First-principles data

ordered TiGe<sub>0.5</sub>Si<sub>0.5</sub> (P2<sub>1</sub>/m), dilute P impurity by DFT-r2SCAN => P solution energy E<sub>sol</sub> -0.78 eV, P solution enthalpy at saturation 0.52 eV, ΔV per P atom -2.2 Å^3
CrB-type YGe (Cmcm), dilute P solute by DFT-r2SCAN => P solution energy E<sub>sol</sub> -1.40 eV, P solution enthalpy at saturation 1.12 eV, ΔV per P atom -2.8 Å^3, enthalpy of solution at saturation relative to that from the pure element 2.52 eV
Fe<sub>2</sub>CoGa (F-43m), dilute P impurity by DFT-r2SCAN => P solution energy E<sub>sol</sub> -0.66 eV, P solution enthalpy at saturation 0.25 eV, ΔV per P atom -4.3 Å^3
ordered Zr<sub>0.5</sub>Ti<sub>0.5</sub>N (R-3m), dilute P impurity by DFT-r2SCAN => P solution energy E<sub>sol</sub> 0.66 eV, P solution enthalpy at saturation 2.79 eV, ΔV per P atom 12.2 Å^3
Mn<sub>2</sub>FeGe<sub>5</sub> (P-4n2), dilute P impurity by DFT-r2SCAN => P solution energy E<sub>sol</sub> -0.08 eV, P solution enthalpy at saturation 1.26 eV, ΔV per P atom 0.2 Å^3